DFT results

Calculations on PdNa2F6 [P321] with r2SCAN shifted to the HSE06 gap yield a refractive index at long wavelengths of 1.57, an electronic permittivity of 2.46, a refractive index at 589 nm of 1.59, a birefringence at long wavelengths of 0.023, a birefringence at 589 nm of 0.025 and a Abbe number of 31.

With r2SCAN+rVV10, we obtain for Np3LaK4Te8 [R-3m] a magnetisation of 0.23 T.